Ni<sub>3</sub>Ag<sub>2</sub>Bi (space group No. 187), lattice parameters set to Ni<sub>3</sub>In<sub>2</sub>Bi values; HISS; density of states within about 0.2 eV of the Fermi level: 0.432 states/eV per atom
V4I3Br5 (space group Cm); GW (G₀W₀@r2SCAN) (remark: not the ground state; doubtful: the step to a band edge, which was taken from another method's bands, may not hold here); calculated band gap: 3.35 eV
SrCaTe2 (space group P4/mmm); HSE06; calculated band gap: 2.42 eV
Be<sub>2</sub>AsN<sub>3</sub> (space group No. 36), under 10 GPa pressure; DD-RSH-CAM; calculated smallest direct gap: 6.407 eV